Compound  Symmetry  Functional  Remark  Formation enthalpy [eV per atom]
triclinic Sr₂Mg₂ZnHg₃Si₄  No. 1  BEEF-vdW  doubtful: it includes the strain energy of another functional's geometry  0.0
tetragonal Pd₃Ni₃GeSi₅  No. 99  HSE  -  -0.5